First-principles data

Cs7K2Ag3As2I6 (R-3m), ion: I, by: vacancy, directions: 1; a learned potential (on structures that it relaxed and DFT didn't); diffusion barrier of iodine vacancies along the easiest route, computed with a machine-learning force field (MLFF) 0.43 eV
TcAl₆ (Cmcm); DFT (r2SCAN); mean atomic volume 15.9 Å3/atom
NaSc2Ti4Nb4N11 (P63mc); DFT (r2SCAN); mean atomic volume 10.5 Å3/atom
AcRh₂Sn (Cmcm); DFT (r2SCAN); calculated band gap Eg 0.00 eV
Hf7SnO16 (P1); DFT (r2SCAN); mean atomic volume 11.6 Å3/atom
CsAlS2 (C2/c); DFT (r2SCAN); mass per unit volume 2.97 g/cm^3; decomposition energy (negative if stable) -80 meV per atom; cohesive energy 4.10 eV per atom
Co₂MnGe(110) surface (Fm3̄m); DFT (r2SCAN); specific surface energy 2.06 J m-2
La3Y2Al3O12 (Ia-3d), (110) surface; DFT (r2SCAN); ionisation energy 4.15 eV